First-principles data

InScYN3 in P3m1, +1.5% (0001) biaxial strain by PET-OMAD-S (machine-learned potential) → strain energy 6.565 meV/atom, avg. in-plane stress (+ = tension) 5.432 GPa
CuAu-I ordered Ga0.5In0.5As in P-4m2, +0.5% (001) biaxial strain by r2SCAN0 → computed band gap 1.57 eV; vs observed: unstrained Ga0.5In0.5As (alloy, F-43m): band gap 0.81 eV
ordered GaSe0.625S0.375 in P3m1 by DFT (LDA) → direction-averaged hole mass mh (harmonic mean) 0.226 m₀
BaSrHg10 in P6/mmm, on the lattice of BaSrAu10 by DFT-PBEsol → mean nearest-neighbour (NN) spacing 2.881 Å, average distance from the Hg site to its first coordination shell 2.813 Å
ThCr2Si2 in I4/mmm, +1% biaxial strain in the (001) plane by DFT-PBEsol → lattice constant a 4.067 Å, length of lattice vector c 10.25 Å, D_calc 7.682 g cm⁻³, mean nearest-neighbour (NN) spacing 2.571 Å, minimum first-shell distance around Th 3.127 Å, longest Th–neighbour distance in the first coordination sphere 3.271 Å; vs observed: unstrained ThCr2Si2 (ThCr2Si2 type, I4/mmm): a = 4.043, c = 10.577 Å (X-ray diffraction), density 7.53 g/cm³ (X-ray density, X-ray diffraction)
ordered MgS0.5Se0.5 in P-4m2, uniaxial [110] strain of -0.5% by DFT-PBEsol → volume per atom 24.3 Å³/atom
Nb2CGe MAX phase in P63/mmc by DFT-r2SCAN → density of states within about 0.2 eV of the Fermi energy 0.331 states/eV per atom
Ti5S8 in C2/m, +2.4% biaxial strain in the (001) plane by DFT-r2SCAN → volume per atom 18.8 Å³/atom
Mg2Pb in Fm-3m, -1.5% uniaxial strain along [001] by EAM (force field) → frequency of the lowest Γ-point optical mode (negative values denote imaginary frequencies) 154.6 cm-1
GaIn2Sb3 in Imm2, uniaxial [010] strain of -0.8% by PET-MAD-S 1.6 (machine-learned potential) → volume per atom 32.7 Å³/atom
InNi2Sb3O8 in Ama2 by PBE+U → lattice constant a 6.471 Å, unit-cell edge length b 11.80 Å, length of lattice vector c 11.60 Å
ordered Zr0.5Ti0.5Ge in R-3m, uniaxial [0001] strain of -0.8% by DFT-PBE → density of states within about 0.2 eV of the Fermi energy 0.264 states/eV per atom, strain energy 0.157 meV/atom, σ (uniaxial, tension positive) -0.254 GPa
Cu2CdHfO4 in C2/m, +1% biaxial strain in the (001) plane by DFT-PBE → volume per atom 14.7 Å³/atom
ordered WSe0.5Te1.5 in P3m1, uniaxial [11-20] strain of -1.2% by PBE0 → computed smallest valence-to-conduction band gap at the same k-point 2.069 eV
Pt2GdSi2 in P4/nmm by PBE+U → highest spin magnetic moment among all atomic sites 6.920 μ_B
Al2YScO6 in P-3m1 by SevenNet-0 (machine-learned potential) → c44 126.8 GPa